{"compound": "GeSiS4", "space_group": "P-4m2", "method": "LDA", "formation energy [eV/atom]": -0.5}
{"compound": "β-Ge3N4", "method": "MS2", "remark": "doubtful: it includes the strain energy of another functional's geometry", "formation energy [eV/atom]": -0.1, "measured": "Ge3N4 (phase not stated): formation enthalpy -15.7 kcal/mol (298 K)"}
{"compound": "HfTi2VSi8", "space_group": "Pm", "method": "r2SCAN", "formation energy [eV/atom]": -0.5}
{"compound": "CrMnSe2", "space_group": "Imm2", "method": "PBE", "formation energy [eV/atom]": -0.3}
{"compound": "Ca6SiGeO2", "space_group": "Imm2", "method": "PBE", "formation energy [eV/atom]": -1.5}
{"compound": "RuWCN", "space_group": "P6_3mc", "method": "SevenNet-l3i5 (machine-learned potential)", "formation energy [eV/atom]": 0.2}
{"compound": "NbNi4", "space_group": "I4/m", "method": "r2SCAN", "remark": "doubtful: it includes the strain energy of another functional's geometry", "formation energy [eV/atom]": -0.2}
{"compound": "RuNi2Si6", "space_group": "P-3m1", "method": "MACE-MPA-0 (machine-learned potential)", "formation energy [eV/atom]": -0.4}
{"compound": "MgZnF4", "space_group": "Cmmm", "method": "PBEsol+D3(BJ)", "formation energy [eV/atom]": -2.9}
{"compound": "cubic SrTiO3", "space_group": "Pm-3m", "method": "LDA", "formation energy [eV/atom]": -3.6, "measured": "formation enthalpy -1680.7 kJ/mol (298 K)"}
{"compound": "MgCdZn2S4", "space_group": "Pm", "method": "PET-OMAD-S (machine-learned potential)", "formation energy [eV/atom]": -0.9}
{"compound": "Hf2SSe2Te", "space_group": "P3m1", "method": "PBE+D3(BJ)", "formation energy [eV/atom]": -1.3}